First-principles data

CaCr2As2 (I4/mmm) | r2SCAN | maximum atomic magnetic moment μ_max: 3.08 Bohr magnetons | magnetization: 0.00 T | magnitude of the spin polarisation of the Fermi-level density of states: 0.0 % | energy by which FM order is favored over the best competing order: -255 meV per magnetic atom
EuB2 (P6/mmm, #191) | r2SCAN | maximum atomic magnetic moment μ_max: 6.64 Bohr magnetons | magnetization: 2.13 T | magnitude of the spin polarisation of the Fermi-level density of states: 62 % | energy by which FM order is favored over the best competing order: 21.2 meV per magnetic atom
β-VTeO4 | r2SCANh | maximum atomic magnetic moment μ_max: 0.70 Bohr magnetons | magnetization: 0.14 T | energy by which FM order is favored over the best competing order: 0.0 meV per magnetic atom
Mn2RuRh (Fm-3m, #225) | r2SCAN | maximum atomic magnetic moment μ_max: 3.63 Bohr magnetons | magnitude of the spin polarisation of the Fermi-level density of states: 0.0 %
ScAl (Cmcm) | r2SCAN | maximum atomic magnetic moment μ_max: 0.29 Bohr magnetons | magnetization: 0.10 T | magnitude of the spin polarisation of the Fermi-level density of states: 14 % | energy by which FM order is favored over the best competing order: 3 meV per magnetic atom
Eu2BN2Br (Pnnm, #58) | r2SCAN | maximum atomic magnetic moment μ_max: 6.68 Bohr magnetons | magnetization: 1.31 T | energy by which FM order is favored over the best competing order: 4 meV per magnetic atom
Tl3CrCl5 (C2/c) | r2SCAN+U+rVV10 | maximum atomic magnetic moment μ_max: 3.43 Bohr magnetons | magnetization: 0.00 T | energy by which FM order is favored over the best competing order: -5 meV per magnetic atom
Cu7Al7Cr6Se20 (C2) | r2SCAN+rVV10 | maximum atomic magnetic moment μ_max: 3.57 Bohr magnetons | magnetization: 0.32 T | magnitude of the spin polarisation of the Fermi-level density of states: 100 % | energy by which FM order is favored over the best competing order: 22 meV per magnetic atom